Simulation summary

Cl-terminated Si(111), reaction SiH3(g) + Cl* → SiH3Cl(g) (abstraction by a radical) at a surface Si atom, simulation box cross-sectional area: 1.15 nm2
functional: transition-state theory on HSE06-D3(BJ)//r2SCAN+rVV10 with a CCSD(T) cluster correction
remark: r2SCAN+rVV10 missed its lab check on barriers; a barrierless path may exist
decadic logarithm of the rate of passage over the barrier (s⁻¹ per empty site) starting from gas at 1 Torr and 400 °C: 2.3
decadic logarithm of the rate of passage over the barrier (s⁻¹ per empty site) starting from gas at 1 Torr and 600 °C: 2.8
decadic logarithm of the rate of passage over the barrier (s⁻¹ per empty site) starting from gas at 1 Torr and 800 °C: 3.2
decadic logarithm of the rate of passage over the barrier (s⁻¹ per empty site) starting from gas at 1 Torr and 1000 °C: 3.4

amorphous SiO2 with 4.1 OH per nm², etch step (*O)3Si(OH) + COF2(g) → (*O)3SiF + COF(OH)(g) (COF2 replacing OH), at a site where one Si atom starts bonded to O at 1.59, O at 1.61, O at 1.64, O at 1.65 Å, 1.45 nm² cell
functional: transition-state theory on r2SCAN+rVV10
remark: this method missed its lab check on barriers; one patch of a glass that a learned potential made; one site of one small amorphous model; the surface is metastable, as it has a lower form
log10 of the rate in s⁻¹ at which a free site reacts over the barrier with the gas at 1 Torr, 25 °C: -13.6
log10 of the rate in s⁻¹ at which a free site reacts over the barrier with the gas at 1 Torr, 250 °C: -7.7
log10 of the rate in s⁻¹ at which a free site reacts over the barrier with the gas at 1 Torr, 600 °C: -4.5
lg(k/s⁻¹) at 25 °C, reactant already adsorbed: -10.2
lg(k/s⁻¹) at 250 °C, reactant already adsorbed: -1.1
lg(k/s⁻¹) at 600 °C, reactant already adsorbed: 3.7